Relaxed structures from a DFT study of interstitial H near the interface of Al2O3 on 4H-SiC(0001)

They can include metastable forms and reference structures, such as a clean host or a free molecule. Learned potentials proposed many of the starting structures, and made any amorphous part.

A periodic cell (Al50C75H4O81Si75), relaxed in r2SCAN:
285
Lattice="11.0974 0 0 -0.4268 11.0892 0 0.2194 0.2714 24.2736" pbc="T T T"
C 8.161 0.831 0.122
C 10.327 3.161 0.224
C 7.312 3.783 0.224
C 4.283 4.514 0.164
C 6.454 6.72 0.156
C 0.424 8.27 0.167
C 8.655 8.968 0.23
C 5.564 9.693 0.209
C 5.171 1.588 0.33
C 3.429 7.631 0.318
C 2.59 10.596 0.323
C 2.229 2.431 0.353
C 1.288 5.333 0.392
C 9.447 6.042 0.408
C 0.036 0.174 0.586
Si 4.728 6.268 0.746
Si 6.463 0.316 0.808
Si 8.604 2.572 0.787
Si 5.602 3.34 0.845
Si 6.861 8.462 0.761
Si 0.884 9.951 0.847
Si 8.953 10.731 0.842
Si 0.47 1.959 0.851
Si 7.711 5.512 0.858
Si 1.699 7.103 0.858
Si 3.912 9.307 0.946
Si 3.491 1.171 1.006
Si 2.645 4.149 0.986
Si 9.905 7.761 0.957
Si 10.702 4.823 1.056
C 6.464 0.365 2.732
C 8.601 2.578 2.721
C 4.73 6.298 2.697
C 6.902 8.493 2.699
C 3.472 1.142 2.846
C 0.493 1.864 2.783
C 5.598 3.338 2.754
C 2.619 4.098 2.84
C 7.723 5.537 2.761
C 1.755 7.045 2.771
C 9.878 7.771 2.82
C 3.892 9.29 2.816
C 0.912 9.99 2.786
C 9.026 10.726 2.769
C 10.713 4.812 2.884
Si 1.763 0.625 3.422
Si 9.865 1.369 3.392
Si 6.889 2.095 3.364
Si 3.912 2.867 3.445
Si 8.988 4.301 3.419
Si 6.014 5.067 3.379
Si 3.047 5.831 3.411
Si 8.155 7.263 3.392
Si 5.182 8.016 3.36
Si 2.198 8.755 3.421
Si 10.299 9.493 3.416
Si 7.294 10.213 3.369
Si 4.343 10.988 3.432
Si 0.917 3.595 3.453
Si 0.062 6.549 3.453
C 1.76 0.614 5.309
C 9.873 1.359 5.293
C 6.884 2.094 5.273
C 3.903 2.845 5.325
C 0.913 3.567 5.331
C 9.004 4.306 5.309
C 6.021 5.061 5.282
C 3.044 5.806 5.307
C 0.06 6.533 5.33
C 8.161 7.267 5.289
C 5.18 8.009 5.272
C 2.187 8.75 5.315
C 10.301 9.494 5.304
C 7.314 10.22 5.272
C 4.33 10.975 5.313
Si 6.464 0.371 5.914
Si 3.473 1.113 5.934
Si 0.482 1.841 5.939
Si 8.58 2.585 5.925
Si 5.616 3.335 5.922
Si 2.625 4.076 5.944
Si 10.716 4.803 5.941
Si 7.728 5.545 5.924
Si 4.752 6.291 5.926
Si 9.866 7.763 5.93
Si 6.882 8.495 5.916
Si 3.905 9.242 5.927
Si 0.911 9.976 5.938
Si 9.015 10.72 5.919
Si 1.764 7.023 5.952
C 6.459 0.357 7.795
C 3.469 1.102 7.811
C 0.487 1.831 7.819
C 8.581 2.576 7.812
C 5.619 3.329 7.808
C 2.62 4.062 7.828
C 10.723 4.793 7.822
C 7.741 5.543 7.807
C 4.752 6.282 7.814
C 1.764 7.008 7.836
C 9.869 7.761 7.805
C 6.88 8.495 7.802
C 3.899 9.234 7.819
C 0.913 9.963 7.818
C 9.018 10.713 7.803
Si 11.158 0.099 8.447
Si 8.154 0.845 8.438
Si 5.184 1.598 8.424
Si 10.293 3.059 8.437
Si 4.334 4.555 8.449
Si 8.584 8.985 8.444
Si 2.198 2.333 8.451
Si 7.319 3.832 8.462
Si 1.332 5.28 8.472
Si 9.445 6.041 8.454
Si 6.462 6.767 8.457
Si 3.472 7.509 8.464
Si 0.476 8.238 8.459
Si 5.609 9.724 8.459
Si 2.616 10.467 8.457
C 8.139 0.829 10.328
C 5.183 1.6 10.291
C 10.285 3.035 10.312
C 4.335 4.54 10.345
C 9.459 6.045 10.328
C 6.465 6.757 10.335
C 0.479 8.22 10.347
C 8.58 8.981 10.32
C 10.738 11.165 10.334
C 2.205 2.328 10.356
C 7.331 3.839 10.38
C 1.327 5.255 10.379
C 3.463 7.502 10.358
C 5.606 9.719 10.36
C 2.615 10.47 10.354
Si 0.483 1.812 10.913
Si 8.577 2.545 10.899
Si 5.627 3.311 10.932
Si 9.008 10.692 10.918
Si 6.427 0.359 10.97
Si 3.492 1.105 10.95
Si 2.63 4.05 10.954
Si 10.685 4.766 10.968
Si 7.777 5.59 11.038
Si 4.767 6.275 10.958
Si 1.749 6.981 10.965
Si 9.859 7.765 10.977
Si 6.879 8.473 11.005
Si 3.901 9.229 10.961
Si 0.919 9.927 10.984
H 0.507 1.776 12.39
H 4.742 6.243 12.447
O 10.539 4.647 12.549
O 6.238 0.477 12.614
O 3.631 1.179 12.623
O 8.487 2.438 12.557
O 5.614 3.194 12.602
O 2.787 4.022 12.632
O 1.786 6.939 12.61
O 9.735 7.911 12.63
O 6.903 8.336 12.601
O 3.849 9.345 12.595
O 0.919 9.724 12.627
O 9.074 10.732 12.554
O 7.938 5.759 12.659
Al 4.038 2.865 13.547
Al 4.293 10.888 13.505
Al 8.047 7.405 13.583
Al 6.911 2.252 13.689
Al 9.371 4.01 13.706
Al 1.979 8.444 13.703
Al 10.093 9.389 13.748
Al 9.578 0.999 13.792
Al 2.559 5.318 13.99
O 10.342 2.556 14.214
O 7.717 3.694 14.545
O 10.429 11.045 14.485
O 7.972 0.982 14.601
O 5.088 1.814 14.615
O 2.732 10.048 14.616
O 3.939 4.291 14.743
O 2.849 6.986 14.702
O 8.636 8.843 14.659
O 0.465 8.764 14.802
O 1.999 1.529 14.946
Al 1.062 10.898 14.889
O 1.257 4.441 14.97
O 9.724 5.154 15.089
O 5.206 10.398 15.091
Al 0.718 2.686 15.151
O 7.583 6.739 15.252
Al 7.869 5.038 15.713
Al 6.713 11.115 15.772
Al 0.123 5.42 15.953
Al 3.897 9.502 16.008
Al 4.746 1.298 16.271
Al 8.087 8.283 16.283
Al 4.452 4.296 16.43
Al 2.893 7.085 16.469
O 0.991 6.807 16.572
O 4.6 7.913 16.614
O 6.232 4.256 16.71
Al 0.365 8.52 16.654
O 0.594 10.556 16.683
O 10.99 2.265 16.753
O 6.413 1.306 16.884
O 2.353 8.791 16.873
O 7.415 9.992 16.909
O 3.569 10.978 17.035
O 9.68 8.384 17.145
O 4.055 2.687 17.162
O 3.244 5.423 17.212
O 8.724 4.852 17.345
Al 0.388 0.853 17.636
O 0.282 4.618 17.57
Al 6.93 2.856 17.666
O 7.173 7.359 17.749
Al 10.003 3.481 17.808
Al 2.025 10.364 17.819
O 8.589 2.378 18.06
Al 5.38 7.671 18.246
O 1.996 1.002 18.348
Al 1.839 5.045 18.327
Al 8.393 6.233 18.406
O 0.561 8.777 18.595
Al 3.315 2.095 18.654
Al 7.058 10.257 18.663
O 5.497 9.49 18.832
O 10.558 0.232 19.031
Al 9.891 8.682 18.997
O 3.724 7.673 19.135
O 2.319 3.49 19.19
O 6.198 3.286 19.317
O 9.692 6.952 19.349
O 2.561 9.9 19.434
O 4.603 1.094 19.527
O 10.502 2.79 19.457
O 5.483 6.204 19.505
Al 2.008 8.086 19.453
O 8.189 9.27 19.513
O 7.43 0.735 19.619
Al 9.213 1.434 19.556
O 1.587 6.26 19.551
Al 4.212 10.369 19.644
O 8.096 5.253 19.857
Al 6.436 4.889 20.033
Al 0.958 2.952 20.237
Al 5.998 1.911 20.437
Al 4.204 6.896 20.675
O 10.118 9.293 20.828
Al 9.351 6.192 20.947
Al 10.86 11.025 20.869
O 1.498 1.445 21.072
O 9.701 0.846 21.332
O 0.724 4.321 21.255
O 2.335 7.863 21.268
Al 8.361 9.11 21.336
Al 1.524 6.063 21.405
O 4.251 10.114 21.379
O 3.426 5.483 21.508
O 4.471 2.587 21.584
O 10.909 6.887 21.734
O 8.123 7.329 21.656
O 5.455 7.736 21.731
O 7.283 2.243 21.79
O 6.381 4.969 21.86
O 0.936 10.035 21.933
O 7.056 10.212 21.96
Al 3.007 1.553 22.104
O 9.247 4.676 22.08
Al 2.647 9.49 22.112
Al 8.239 0.757 22.387
Al 10.961 8.606 22.422
Al 7.685 3.879 22.544
Al 4.021 4.163 22.549
Al 6.68 6.717 22.466
Al 5.43 9.425 22.539
Al 10.888 4.352 22.753
O 9.289 9.236 23.072
O 2.853 11.172 23.119
O 2.636 2.932 23.165
O 1.241 5.42 23.247
O 3.691 8.58 23.279
H 5.345 1.844 23.511
H 9.727 6.365 23.594

A periodic cell (Al100C150H9O162Si150, charge +1), relaxed in HSE06:
571
Lattice="10.6706 11.0892 0 -11.5242 11.0892 0 0.2194 0.2714 24.2736" pbc="T T T"
C -3.373 11.875 0.125
C -3.804 3.721 0.242
C 4.277 4.459 0.191
C -4.659 6.653 0.219
C 0.397 8.213 0.208
C -5.539 9.64 0.214
C 5.586 9.648 0.181
C -1.21 14.169 0.239
C -4.215 14.842 0.216
C 3.831 15.545 0.22
C -5.043 17.761 0.223
C 0.014 19.319 0.155
C -2.836 20.038 0.206
C 0.056 0.139 0.29
C -0.792 3.111 0.293
C 3.434 7.541 0.274
C -7.685 7.571 0.334
C -2.473 8.893 0.301
C -8.507 10.53 0.331
C 2.557 10.485 0.258
C -0.398 11.192 0.318
C 7.741 11.978 0.308
C -6.361 12.627 0.34
C 4.721 12.618 0.319
C 2.207 2.37 0.385
C 1.278 5.264 0.397
C -1.663 5.977 0.438
C 1.754 13.436 0.4
C 0.838 16.341 0.359
C -2.074 17.081 0.415
Si -6.387 6.211 0.799
Si 4.735 6.209 0.78
Si -4.246 8.397 0.815
Si 6.898 8.425 0.781
Si -5.06 11.359 0.826
Si -2.929 13.605 0.796
Si 0.454 1.865 0.898
Si -3.399 5.45 0.888
Si 1.691 7.043 0.865
Si 3.91 9.233 0.905
Si -10.233 9.932 0.852
Si 0.846 9.902 0.887
Si -2.126 10.673 0.868
Si 9.033 10.703 0.862
Si 6.013 11.37 0.854
Si 0.01 12.934 0.927
Si -5.923 14.375 0.859
Si 5.156 14.367 0.87
Si -3.798 16.549 0.905
Si 1.259 18.12 0.862
Si -2.487 2.599 0.98
Si 2.629 4.082 1.016
Si -1.215 7.7 1.012
Si -7.192 9.247 0.961
Si -8.041 12.202 1.024
Si 3.032 12.17 0.984
Si 2.181 15.154 1.008
Si -1.61 18.807 0.95
Si -0.402 4.771 1.096
Si -0.834 15.839 1.054
C -6.382 6.241 2.728
C 4.73 6.242 2.711
C -4.216 8.441 2.732
C 6.904 8.454 2.704
C -5.068 11.398 2.741
C -2.936 13.615 2.727
C 0.484 1.821 2.791
C -2.504 2.559 2.836
C -3.383 5.479 2.79
C 1.747 6.988 2.775
C -7.218 9.232 2.821
C 3.881 9.225 2.779
C -10.197 9.943 2.756
C 0.9 9.932 2.779
C -2.091 10.671 2.765
C 9.01 10.687 2.756
C 6.027 11.402 2.755
C 3.03 12.155 2.831
C 0.047 12.902 2.807
C -5.929 14.375 2.761
C 5.158 14.366 2.771
C -3.799 16.572 2.787
C 1.309 18.073 2.77
C -1.649 18.813 2.814
C 2.609 4.045 2.861
C -0.389 4.763 2.919
C -1.229 7.71 2.862
C -8.059 12.176 2.858
C 2.17 15.129 2.856
C -0.82 15.841 2.884
Si -1.226 1.315 3.426
Si -5.096 5.009 3.4
Si 3.04 5.779 3.423
Si -2.956 7.211 3.417
Si -5.93 7.961 3.382
Si 5.18 7.964 3.355
Si -8.926 8.708 3.411
Si 2.179 8.707 3.416
Si -0.811 9.447 3.426
Si -3.797 10.166 3.386
Si 7.308 10.173 3.382
Si -6.763 10.932 3.438
Si 4.327 10.924 3.429
Si -9.776 11.661 3.424
Si 1.314 11.653 3.426
Si -1.672 12.395 3.405
Si -4.642 13.128 3.373
Si 6.443 13.134 3.406
Si 3.464 13.889 3.441
Si -2.538 15.33 3.43
Si -5.512 16.1 3.392
Si 2.601 16.861 3.422
Si -3.367 18.306 3.396
Si -1.231 20.542 3.41
Si 0.905 3.528 3.478
Si -2.11 4.275 3.483
Si 0.059 6.498 3.478
Si -7.618 13.901 3.453
Si 0.468 14.612 3.47
Si -0.379 17.58 3.45
C -1.229 1.307 5.314
C 0.907 3.519 5.35
C -5.085 5.003 5.297
C 3.04 5.755 5.315
C -2.948 7.215 5.309
C -5.93 7.955 5.284
C 5.174 7.96 5.267
C -8.921 8.697 5.303
C 2.186 8.696 5.309
C -0.805 9.444 5.311
C -3.796 10.167 5.284
C 7.306 10.171 5.28
C -6.776 10.92 5.316
C 4.319 10.915 5.31
C 1.326 11.648 5.311
C -9.771 11.652 5.31
C -1.666 12.394 5.3
C -4.65 13.128 5.278
C 6.446 13.126 5.3
C -7.628 13.883 5.33
C 3.465 13.873 5.323
C 0.475 14.606 5.34
C -2.526 15.34 5.314
C -5.509 16.098 5.288
C 2.606 16.84 5.312
C -0.379 17.57 5.326
C -3.37 18.309 5.29
C -1.231 20.536 5.297
C -2.096 4.265 5.354
C 0.058 6.484 5.35
Si 0.479 1.791 5.947
Si 2.617 4.026 5.948
Si -3.38 5.498 5.943
Si -6.356 6.237 5.928
Si 4.748 6.242 5.925
Si -1.237 7.717 5.935
Si -4.228 8.448 5.923
Si 6.875 8.449 5.915
Si -7.207 9.188 5.923
Si 3.896 9.186 5.926
Si 0.904 9.923 5.935
Si -2.093 10.668 5.921
Si 9.009 10.669 5.923
Si -5.069 11.403 5.917
Si 6.027 11.398 5.923
Si -8.06 12.15 5.93
Si 3.034 12.143 5.93
Si 0.044 12.877 5.935
Si -2.952 13.618 5.926
Si 8.148 13.621 5.941
Si -5.915 14.371 5.922
Si 5.175 14.368 5.93
Si 2.184 15.109 5.938
Si -0.813 15.839 5.938
Si -3.8 16.584 5.918
Si 1.327 18.063 5.94
Si -1.663 18.807 5.92
Si 0.475 21.015 5.929
Si -0.378 4.755 5.962
Si 1.763 6.976 5.956
C 0.483 1.784 7.826
C 2.616 4.015 7.833
C -0.378 4.744 7.839
C -3.366 5.495 7.82
C 4.748 6.235 7.815
C 1.761 6.958 7.84
C -1.234 7.711 7.811
C -4.229 8.443 7.808
C 6.87 8.445 7.804
C -7.209 9.183 7.815
C 3.892 9.182 7.822
C 0.91 9.91 7.817
C -2.091 10.663 7.803
C 9.008 10.665 7.805
C -5.077 11.395 7.799
C 6.021 11.39 7.805
C -8.061 12.144 7.808
C 3.038 12.138 7.809
C 0.053 12.869 7.815
C -2.954 13.615 7.811
C 8.147 13.613 7.826
C -5.912 14.37 7.807
C 5.185 14.364 7.814
C 2.189 15.098 7.821
C -0.809 15.832 7.817
C -3.79 16.585 7.8
C 4.319 17.319 7.813
C 1.329 18.047 7.822
C -1.661 18.804 7.797
C 0.481 21.003 7.81
Si -0.811 3.009 8.441
Si -2.523 8.936 8.436
Si 8.577 8.937 8.433
Si -8.487 10.421 8.442
Si -0.374 11.136 8.431
Si -3.381 11.884 8.431
Si 7.715 11.881 8.441
Si -6.347 12.639 8.417
Si 4.75 12.633 8.423
Si -9.33 13.374 8.449
Si 1.764 13.369 8.438
Si -1.241 14.096 8.424
Si -7.194 15.595 8.441
Si 3.9 15.592 8.436
Si 0.899 16.319 8.449
Si -2.085 17.082 8.434
Si 3.036 18.546 8.444
Si 0.046 19.276 8.441
Si -0.8 22.229 8.433
Si 1.329 5.232 8.473
Si -1.659 5.991 8.453
Si -4.643 6.718 8.457
Si 3.467 7.46 8.461
Si 0.474 8.185 8.455
Si -5.5 9.672 8.454
Si 5.598 9.67 8.464
Si 2.611 10.418 8.451
Si -4.211 14.875 8.451
Si 6.888 14.871 8.462
Si -5.065 17.808 8.45
C -0.821 2.986 10.318
C -1.642 5.998 10.324
C -4.637 6.707 10.337
C 0.483 8.167 10.348
C -2.527 8.934 10.31
C 8.574 8.936 10.308
C -8.485 10.427 10.341
C -0.368 11.116 10.313
C -3.4 11.871 10.322
C 7.696 11.865 10.337
C -6.346 12.646 10.285
C 4.751 12.638 10.295
C 1.771 13.367 10.342
C -1.252 14.073 10.299
C -7.193 15.583 10.336
C 3.906 15.578 10.327
C -2.067 17.09 10.304
C -5.059 17.799 10.333
C 3.027 18.535 10.336
C 0.056 19.26 10.332
C -0.794 22.209 10.314
C 1.323 5.206 10.383
C 3.458 7.452 10.36
C -5.507 9.663 10.36
C 5.589 9.662 10.376
C 2.611 10.426 10.356
C -9.323 13.372 10.356
C -4.201 14.889 10.367
C 6.905 14.882 10.378
C 0.898 16.293 10.352
Si 0.478 1.763 10.898
Si 2.63 4.003 10.944
Si 4.767 6.225 10.944
Si -1.242 7.72 10.95
Si -7.217 9.167 10.93
Si -2.098 10.649 10.889
Si 9.005 10.648 10.9
Si -8.032 12.152 10.941
Si 3.059 12.155 10.944
Si 0.048 12.852 10.888
Si -2.964 13.59 10.877
Si 8.141 13.582 10.896
Si -5.901 14.357 10.917
Si 5.201 14.354 10.906
Si 2.2 15.089 10.919
Si -0.84 15.809 10.926
Si 4.332 17.312 10.935
Si 1.322 18.01 10.94
Si -1.664 18.809 10.939
Si 0.487 20.977 10.938
Si -0.418 4.72 10.959
Si -3.32 5.544 11.031
Si 1.753 6.925 10.966
Si -4.224 8.422 10.994
Si 6.879 8.422 10.994
Si 3.881 9.176 10.963
Si 0.909 9.886 10.954
Si -5.112 11.396 10.957
Si 5.982 11.39 10.98
Si -3.74 16.634 11.02
H 0.499 1.714 12.375
H 4.741 6.195 12.435
H 0.08 12.804 12.362
H 4.293 17.284 12.425
O -0.558 4.618 12.543
O -2.025 10.697 12.526
O 9.095 10.701 12.538
O -3.079 13.509 12.54
O -0.97 15.713 12.504
O 2.792 3.999 12.626
O 1.841 6.876 12.628
O -1.351 7.874 12.602
O -4.186 8.289 12.593
O 6.922 8.292 12.593
O -7.324 9.249 12.58
O 3.765 9.286 12.621
O 0.906 9.692 12.601
O -5.317 11.485 12.596
O 5.771 11.477 12.629
O -7.887 12.227 12.617
O 3.201 12.247 12.627
O 8.049 13.471 12.561
O -5.914 14.257 12.59
O 5.206 14.253 12.576
O 2.364 15.079 12.595
O -3.545 16.8 12.645
O 1.397 17.957 12.597
O -1.767 18.97 12.592
O 0.487 20.792 12.586
O -3.137 5.714 12.656
Al -3.012 7.375 13.54
Al -6.816 10.827 13.458
Al 4.24 10.868 13.501
Al -7.491 13.951 13.537
Al 3.634 13.968 13.505
Al -3.407 18.484 13.528
Al 2.045 8.471 13.649
Al -2.169 15.092 13.626
Al 1.636 19.542 13.611
Al -1.73 3.996 13.688
Al -0.973 9.386 13.667
Al -1.971 12.073 13.743
Al 6.48 13.334 13.695
Al -4.625 13.356 13.702
Al -1.357 20.484 13.66
Al 9.148 12.068 13.766
Al 2.566 5.37 13.931
Al 2.136 16.433 13.895
O -1.193 13.632 14.11
O -0.759 2.541 14.195
O -0.688 11.036 14.445
O 10.475 11.051 14.44
O -3.367 3.679 14.539
O -3.802 14.79 14.549
O -2.395 8.804 14.619
O -8.329 10.078 14.568
O 2.724 10.082 14.637
O 7.542 12.046 14.617
O -3.564 12.058 14.588
O -6.412 12.942 14.614
O 4.699 12.957 14.604
O -2.797 19.936 14.61
O 3.921 4.321 14.738
O 2.887 7.03 14.723
O 3.52 15.407 14.676
O 2.508 18.095 14.653
O 0.092 19.836 14.716
O 0.496 8.773 14.75
Al -9.985 10.926 14.805
O 1.27 4.473 14.942
Al 1.024 10.902 14.88
O 1.525 12.606 14.943
O -9.49 12.651 14.895
O 0.848 15.534 14.914
O -1.766 16.236 15.002
Al 0.742 2.71 15.067
O -1.359 5.112 15.111
O -5.877 10.362 15.056
Al 0.259 13.783 15.065
O -3.488 6.728 15.234
O 5.114 10.503 15.239
O -3.883 17.861 15.213
Al -3.565 16.167 15.647
Al -3.214 5.026 15.694
Al -4.387 11.094 15.761
Al 6.71 11.155 15.834
Al 0.146 5.419 15.945
Al -0.288 16.491 15.902
Al -7.191 9.505 15.968
Al 3.774 9.585 16.115
Al -2.957 8.261 16.211
Al -6.772 12.4 16.242
Al 4.327 12.351 16.219
Al -3.337 19.388 16.202
Al -7.116 15.417 16.424
Al 4.019 15.357 16.353
Al 2.461 18.143 16.399
Al 2.82 7.107 16.477
O 0.569 17.889 16.515
Al -0.008 19.619 16.517
O 0.962 6.836 16.564
Al 0.352 8.548 16.554
O -10.4 10.551 16.596
O -0.657 13.393 16.623
O -0.027 2.283 16.7
O 0.466 10.525 16.66
O -5.345 15.417 16.743
O 5.801 15.372 16.666
O -6.518 7.951 16.777
O 4.491 7.969 16.833
O -8.75 8.753 16.755
O 2.266 8.825 16.902
O -3.701 9.906 16.863
O 7.434 9.96 16.9
O -5.107 12.409 16.867
O 5.966 12.422 16.942
O -7.502 10.974 16.98
O -1.386 8.307 17.125
O 3.396 11.088 17.093
O 3.57 13.754 17.054
O -1.764 19.468 17.121
O -7.473 13.782 17.156
O -2.681 16.065 17.249
O 2.845 16.513 17.164
O 3.213 5.475 17.27
O -2.357 4.834 17.352
Al 0.5 0.84 17.528
Al -0.368 11.911 17.518
O -0.098 15.701 17.541
O 0.305 4.672 17.602
Al -1.051 3.478 17.728
O -3.819 7.324 17.729
Al -4.728 13.999 17.667
Al 6.465 14.014 17.682
Al -1.531 14.602 17.72
O -4.264 18.45 17.682
Al -9 10.284 17.775
Al 1.816 10.372 17.894
O 8.149 13.513 18.032
O -3.072 13.751 18.133
Al 5.598 7.707 18.197
Al -5.452 7.812 18.189
Al 1.469 16.094 18.27
Al -3 17.377 18.345
Al 1.834 5.114 18.416
Al -2.654 6.19 18.412
O -1.771 11.308 18.427
O -9.466 11.99 18.39
O 1.255 12.087 18.36
Al 2.749 13.044 18.448
Al -8.199 13.174 18.648
O 0.209 19.985 18.612
O 0.514 8.91 18.703
Al 7.173 10.118 18.68
Al -3.721 10.33 18.662
O 10.194 11.199 18.821
Al -1.217 8.599 18.922
O 5.532 9.441 18.874
O -5.373 9.477 18.901
Al -1.564 19.773 18.964
O 1.912 14.52 19.106
O 2.326 3.491 19.201
O -8.141 9.558 19.157
O 5.527 14.6 19.232
O -0.477 2.71 19.29
Al 8.954 12.452 19.317
O -0.968 13.735 19.268
O -5.453 14.478 19.34
O -1.67 18.006 19.313
O -1.361 6.877 19.39
O 2.595 10.002 19.411
Al -2.459 12.624 19.441
O 5.331 6.381 19.494
O -5.962 6.571 19.491
O 8.233 9.041 19.504
O -6.929 12.182 19.517
O 4.119 12.234 19.47
O 1.365 17.384 19.483
Al 1.48 19.197 19.529
O -2.768 9.182 19.629
Al -6.685 10.391 19.63
O 7.351 11.618 19.617
O -4.188 11.882 19.601
O 1.673 6.381 19.702
Al 4.256 10.396 19.685
Al 1.797 8.33 19.847
O -3.472 16.475 19.774
O -3.238 5.401 19.865
Al -4.928 5.137 19.987
Al -5.127 16.108 19.967
Al 0.542 13.921 20.094
Al 0.981 2.853 20.211
Al -5.582 13.068 20.445
O 3.457 8.136 20.508
Al 5.108 13.372 20.451
O -1.36 20.395 20.801
Al -0.579 22.063 20.757
Al -2.068 17.239 20.902
Al -1.826 6.109 20.992
Al 4.422 6.861 21.033
O -9.978 12.447 21.04
O 1.001 12.456 21.047
O 2.348 19.019 21.047
O 9.42 11.971 21.077
Al 3.834 18.013 21.113
O -0.86 9.64 21.158
O -1.971 12.192 21.213
O 0.271 15.289 21.167
O 0.681 4.175 21.276
Al 8.485 9.004 21.349
O -6.736 10.192 21.392
O 4.496 10.286 21.441
O 6.619 13.382 21.398
Al 1.094 16.945 21.397
Al 1.445 5.821 21.464
Al -2.622 9.107 21.471
Al 7.683 11.835 21.54
O 3.397 5.49 21.628
O 1.405 8.79 21.568
Al -0.441 11.342 21.556
O -7.107 13.662 21.594
O 3.808 13.727 21.603
O 2.881 16.577 21.626
O -0.415 18.006 21.606
O -2.944 7.287 21.725
O -3.206 18.341 21.721
O 0.689 20.941 21.681
O -0.23 6.741 21.753
O 5.755 7.787 21.814
O -5.5 7.859 21.838
O 7.214 10.15 21.849
O -4.334 13.392 21.798
O -5.109 16.156 21.802
O 5.467 16.278 21.758
O -1.905 4.482 22.017
Al 3.007 9.33 22.028
O -3.927 10.277 21.962
O -2.239 15.719 22.005
Al -8.29 9.467 22.138
Al -8.514 12.582 22.135
Al 2.388 12.584 22.198
Al -3.333 11.953 22.389
Al -0.47 19.675 22.445
Al -4.396 6.674 22.549
Al -0.083 8.467 22.527
Al -5.497 9.533 22.535
Al 5.692 9.491 22.504
Al -3.853 14.996 22.528
Al -7.569 15.179 22.634
Al 3.626 15.288 22.611
Al -4.644 17.791 22.576
Al 7.481 14.422 22.678
Al -0.63 15.259 22.744
Al -0.279 4.242 22.803
O 2.698 10.97 23.017
O 3.66 8.148 23.137
O -8.268 11.095 23.129
O -2.163 20.276 23.067
O 2.605 2.852 23.199
O -7.502 8.334 23.25
O -1.832 9.065 23.182
O -0.023 11.553 23.182
O 7.959 12.638 23.172
O 2.12 13.967 23.236
O 0.732 16.411 23.225
O 1.202 5.309 23.265
H 0.247 0.444 23.469
H -6.177 12.888 23.521
H 4.917 12.861 23.498
H -1.379 6.302 23.624
H -1.803 17.369 23.6
